## CaZnTeSO8 in P3m1
DFT-LDA results
calculated minimum vertical band gap: 2.253 eV